Ba3Sc2HfO9 in P-3m1
functional: DFT (r2SCAN)
D(E) averaged from about 0.4 eV below to about 0.4 eV above E$_{F}$: 0.797 states/eV per atom

Sn$_{3}$Zn$_{3}$Se$_{4}$Te$_{2}$ in P3m1, constrained to the Hg$_{3}$Zn$_{3}$Se$_{4}$Te$_{2}$ lattice
functional: DFT (r2SCAN)
remark: doubtful: so small a gap may close between the k-points
calculated band gap: 0.03 eV

MnSn$_{6}$ in Cmcm
functional: DFT (PBEsol)
total magnetic moment per atom: 0.44 Bohr magnetons per atom

Cd$_{3}$Zn$_{2}$STe$_{4}$ in Cm, pressure: 3 GPa
functional: hybrid DFT (HSE06)
CBM effective mass: 0.12 m_e

SrCaPd$_{2}$O$_{6}$ in Amm2, under uniaxial strain of -2.4% in the [010] direction
functional: PBEsol+DMFT
largest persistent d-electron local moment in the paramagnet: 0.028 μ_B
maximum equal-time d-shell moment: 1.114 μ_B

SbAs in C2/c
functional: r²SCAN+rVV10
remark: doubtful: the cells may differ in a second way, such as a distortion that only some of them made, so their differences needn't come from the stated change
D(E) averaged from about 0.4 eV below to about 0.4 eV above E$_{F}$: 0.160 states/eV per atom

Mn$_{4}$P$_{3}$ in C2/m
functional: DFT (r2SCAN)
remark: doubtful
enthalpy of formation: -0.53 eV/atom

NiAgIn$_{2}$ in P2$_{1}$/m
functional: DFT (PBEsol)
calculated band gap: 0.00 eV

Ta3B2 in P4/mbm, +1.5% uniaxial strain along [100]
functional: DFT-LDA
calculated band gap: 0.00 eV

IrCu$_{5}$ in R32
functional: r²SCAN+SOC
V/N: 12.1 Å³ per atom

Ag$_{3}$HfF$_{7}$ in Cm
functional: SCAN+rVV10
CBM effective mass: 0.66 m_e

Mn$_{2}$Pt$_{10}$AsP in I4/mmm, AFM stacking of FM (101) layers
functional: rMS-RPBEl
calculated band gap: 0.00 eV

BaSbTe2F in C2/m
functional: DFT-LDA
remark: doubtful: it includes the strain energy of another functional's geometry
enthalpy of formation: -1.58 eV/atom

SnGeO3 in Cmcm
functional: PBEsol+D3(BJ)
CBM effective mass: 0.49 m_e

CI$_{2}$Se$_{4}$ in Pna2$_{1}$
functional: HISS
CBM effective mass: 0.50 m_e

α-molybdenum diboride in P6/mmm
functional: DFT (r2SCAN)
a-axis length: 3.020 angstrom
length of lattice vector c: 3.325 angstrom
mass per unit volume: 7.433 g/cm³
⟨d$_{NN}$⟩: 1.966 angstrom
expt.: a = 3.05, c = 3.113 Å (AlB2 type), density = 7.8 g/cm³ (hexagonal)

PtCo$_{3}$Ni in R3m, under uniaxial strain of +1.5% in the [010] direction
functional: hybrid DFT (HSE06)
total magnetic moment per atom: 1.43 Bohr magnetons per atom

Cs$_{2}$NaAsF$_{6}$ in Fm$\bar{3}$m
functional: N12-SX
calculated band gap: 6.11 eV

ScRh$_{4}$In$_{3}$ in R$\bar{3}$m, under +6.75% shear between [1$\bar{1}$00] and [0001]
functional: HSEsol
remark: doubtful: the average over energy may be far from the value at the Fermi level itself, and can even change the other way
D(E) averaged from about 0.2 eV below to about 0.2 eV above E$_{F}$: 0.340 states/eV per atom

Mg$_{3}$RuAu$_{2}$ in P4/mmm
functional: DFT (PBEsol)
enthalpy of formation: -0.31 eV/atom

TaRhAl5 in P4/mmm
functional: hybrid DFT (HSE06)
V/N: 16.0 Å³ per atom

SbOBr in P4/nmm
functional: OFR2
calculated minimum direct band gap: 2.236 eV

C2H7N3Se2 in P-1
functional: HSE06+D3(BJ)
enthalpy of formation: 0.02 eV/atom

FeIr3 in P63/mmc, on the lattice of WIr3
functional: DFT-LDA
total magnetic moment per atom: 0.66 Bohr magnetons per atom